{"formula": "Lu6Os6Ga17", "sg": "No. 225", "xc": "r2SCAN meta-GGA", "crystallographic density D_x [g/cm³]": 11.10, "cohesive energy [eV atom⁻¹]": 4.72, "density of states at the Fermi level [per eV per atom]": 0.452}
{"formula": "Mo2SbAs3Te4", "sg": "No. 156", "xc": "r²SCAN+rVV10", "crystallographic density D_x [g/cm³]": 6.46, "signed distance to the hull of all other phases (positive above) [meV per atom]": 60, "cohesive energy [eV atom⁻¹]": 3.55}
{"formula": "ScTiGe", "sg": "No. 129", "xc": "DFT (PBEsol)", "crystallographic density D_x [g/cm³]": 5.09, "signed distance to the hull of all other phases (positive above) [meV per atom]": -17, "density of states at the Fermi level [per eV per atom]": 0.81}
{"formula": "Mg21Ta10N30", "sg": "No. 2", "xc": "r2SCAN meta-GGA", "crystallographic density D_x [g/cm³]": 7.06, "signed distance to the hull of all other phases (positive above) [meV per atom]": 29, "cohesive energy [eV atom⁻¹]": 5.52}
{"formula": "Ac2NiPdIn", "sg": "No. 26", "xc": "r2SCAN meta-GGA", "crystallographic density D_x [g/cm³]": 9.37, "signed distance to the hull of all other phases (positive above) [meV per atom]": 26, "cohesive energy [eV atom⁻¹]": 4.23, "density of states at the Fermi level [per eV per atom]": 0.65}
{"formula": "BaYO2", "sg": "No. 166", "xc": "r²SCAN+rVV10", "crystallographic density D_x [g/cm³]": 6.43, "cohesive energy [eV atom⁻¹]": 6.17, "density of states at the Fermi level [per eV per atom]": 0.278}
{"formula": "Zr2MoC3", "sg": "No. 12", "xc": "r2SCAN meta-GGA", "crystallographic density D_x [g/cm³]": 7.26, "signed distance to the hull of all other phases (positive above) [meV per atom]": 82, "cohesive energy [eV atom⁻¹]": 7.28, "density of states at the Fermi level [per eV per atom]": 0.35}
{"formula": "CsTa3MoSi8N16", "sg": "No. 25", "xc": "r2SCAN meta-GGA", "crystallographic density D_x [g/cm³]": 5.29, "signed distance to the hull of all other phases (positive above) [meV per atom]": 21, "cohesive energy [eV atom⁻¹]": 6.18, "density of states at the Fermi level [per eV per atom]": 0.11}
{"formula": "W5Si6", "sg": "I4/mmm", "xc": "r2SCAN meta-GGA", "crystallographic density D_x [g/cm³]": 11.84, "signed distance to the hull of all other phases (positive above) [meV per atom]": 14, "cohesive energy [eV atom⁻¹]": 6.41, "density of states at the Fermi level [per eV per atom]": 0.24}
{"formula": "W2C", "sg": "P-31m", "xc": "r2SCAN meta-GGA", "crystallographic density D_x [g/cm³]": 16.85, "signed distance to the hull of all other phases (positive above) [meV per atom]": 127, "cohesive energy [eV atom⁻¹]": 7.84, "density of states at the Fermi level [per eV per atom]": 0.54, "observed": "W2C (hexagonal): cohesive energy 8.44 eV per atom (atomization energy from thermochemical data at 298 K); W2C (phase not stated): density 17.15 g/cm³ (given as specific gravity)"}
{"formula": "In2GaAs3", "sg": "P3m1", "xc": "r²SCAN+rVV10", "crystallographic density D_x [g/cm³]": 5.52, "signed distance to the hull of all other phases (positive above) [meV per atom]": 29, "cohesive energy [eV atom⁻¹]": 3.28}
{"formula": "RaZrTi5O3N5", "sg": "No. 139", "xc": "r2SCAN meta-GGA", "crystallographic density D_x [g/cm³]": 6.34, "signed distance to the hull of all other phases (positive above) [meV per atom]": 72, "cohesive energy [eV atom⁻¹]": 6.59, "density of states at the Fermi level [per eV per atom]": 0.24}
{"formula": "Y3PON4", "sg": "No. 140", "xc": "r2SCAN meta-GGA", "crystallographic density D_x [g/cm³]": 5.73, "signed distance to the hull of all other phases (positive above) [meV per atom]": -12, "cohesive energy [eV atom⁻¹]": 6.23}
{"formula": "Pb4BiMg2Nb3O20", "sg": "Cm", "xc": "r2SCAN meta-GGA", "crystallographic density D_x [g/cm³]": 7.35, "signed distance to the hull of all other phases (positive above) [meV per atom]": 47, "cohesive energy [eV atom⁻¹]": 4.98}
{"formula": "HeBa4Sc4O10", "sg": "P4/mmm", "xc": "r2SCAN meta-GGA", "crystallographic density D_x [g/cm³]": 5.21, "cohesive energy [eV atom⁻¹]": 5.97}
{"formula": "LaIrO4", "sg": "No. 14", "xc": "r2SCAN meta-GGA", "crystallographic density D_x [g/cm³]": 8.24, "signed distance to the hull of all other phases (positive above) [meV per atom]": 37, "cohesive energy [eV atom⁻¹]": 5.79, "density of states at the Fermi level [per eV per atom]": 0.25}
{"formula": "Ba2HgO3", "sg": "Imm2", "xc": "r2SCAN meta-GGA", "crystallographic density D_x [g/cm³]": 7.31, "signed distance to the hull of all other phases (positive above) [meV per atom]": 93, "cohesive energy [eV atom⁻¹]": 4.17}
{"formula": "Hf16AgC12S8", "sg": "No. 164", "xc": "r2SCAN meta-GGA", "crystallographic density D_x [g/cm³]": 9.73, "signed distance to the hull of all other phases (positive above) [meV per atom]": 60, "cohesive energy [eV atom⁻¹]": 7.17, "density of states at the Fermi level [per eV per atom]": 0.13}
{"formula": "normal spinel magnesium aluminium oxide", "xc": "r²SCAN+rVV10", "crystallographic density D_x [g/cm³]": 3.59, "signed distance to the hull of all other phases (positive above) [meV per atom]": -33, "cohesive energy [eV atom⁻¹]": 6.26, "observed": "density 3.58 g/cm³ (spinel, transparent ceramic), cohesive energy 6.101 eV per atom"}
{"formula": "ScAlO3 (scandium orthoaluminate)", "sg": "No. 194", "xc": "r2SCAN meta-GGA", "crystallographic density D_x [g/cm³]": 3.83, "signed distance to the hull of all other phases (positive above) [meV per atom]": 83, "cohesive energy [eV atom⁻¹]": 6.73, "observed": "ScAlO3 (perovskite, Pnma): density 4.28 g/cm³"}
{"formula": "Cs2Ge2SiO7", "sg": "C2", "xc": "r²SCAN+rVV10", "crystallographic density D_x [g/cm³]": 3.91, "signed distance to the hull of all other phases (positive above) [meV per atom]": 77, "cohesive energy [eV atom⁻¹]": 5.06}
{"formula": "Cs3TeSe", "sg": "P-6", "xc": "r²SCAN+rVV10", "crystallographic density D_x [g/cm³]": 4.29, "signed distance to the hull of all other phases (positive above) [meV per atom]": -1, "cohesive energy [eV atom⁻¹]": 2.74}
{"formula": "Ba3(O2)4", "sg": "No. 65", "xc": "r²SCAN+rVV10", "crystallographic density D_x [g/cm³]": 4.92, "signed distance to the hull of all other phases (positive above) [meV per atom]": 49, "cohesive energy [eV atom⁻¹]": 4.41}
{"formula": "LaB2C2", "sg": "No. 127", "xc": "r2SCAN meta-GGA", "crystallographic density D_x [g/cm³]": 5.27, "signed distance to the hull of all other phases (positive above) [meV per atom]": -87, "cohesive energy [eV atom⁻¹]": 6.83, "density of states at the Fermi level [per eV per atom]": 0.18}
{"formula": "Mg2Zn3Sb4O15", "sg": "No. 158", "xc": "r2SCAN meta-GGA", "crystallographic density D_x [g/cm³]": 6.20, "signed distance to the hull of all other phases (positive above) [meV per atom]": 84, "cohesive energy [eV atom⁻¹]": 4.32}
{"formula": "Lu27In7ZrN35H", "sg": "No. 1", "xc": "r2SCAN meta-GGA", "crystallographic density D_x [g/cm³]": 11.01, "cohesive energy [eV atom⁻¹]": 5.95}
{"formula": "VNi20Sn2B6", "sg": "No. 225", "xc": "r2SCAN meta-GGA", "crystallographic density D_x [g/cm³]": 8.74, "signed distance to the hull of all other phases (positive above) [meV per atom]": -6, "cohesive energy [eV atom⁻¹]": 5.17, "density of states at the Fermi level [per eV per atom]": 0.58}
{"formula": "NiHf11O24", "sg": "P-1", "xc": "r2SCAN meta-GGA", "crystallographic density D_x [g/cm³]": 9.76, "signed distance to the hull of all other phases (positive above) [meV per atom]": 50, "cohesive energy [eV atom⁻¹]": 7.48}
{"formula": "Ba2CeN2", "sg": "No. 166", "xc": "r²SCAN+rVV10", "crystallographic density D_x [g/cm³]": 5.84, "signed distance to the hull of all other phases (positive above) [meV per atom]": 36, "cohesive energy [eV atom⁻¹]": 4.72, "density of states at the Fermi level [per eV per atom]": 0.81}
{"formula": "CsPtAu2Ga4", "sg": "No. 123", "xc": "r²SCAN+rVV10", "crystallographic density D_x [g/cm³]": 9.07, "signed distance to the hull of all other phases (positive above) [meV per atom]": 88, "cohesive energy [eV atom⁻¹]": 3.68, "density of states at the Fermi level [per eV per atom]": 0.36}
{"formula": "BiVMoO7", "sg": "No. 2", "xc": "r²SCAN+rVV10", "crystallographic density D_x [g/cm³]": 6.15, "signed distance to the hull of all other phases (positive above) [meV per atom]": 24, "cohesive energy [eV atom⁻¹]": 5.46}
{"formula": "CsIr2As2", "sg": "No. 139", "xc": "r²SCAN+rVV10", "crystallographic density D_x [g/cm³]": 9.41, "signed distance to the hull of all other phases (positive above) [meV per atom]": -106, "cohesive energy [eV atom⁻¹]": 4.97, "density of states at the Fermi level [per eV per atom]": 0.25}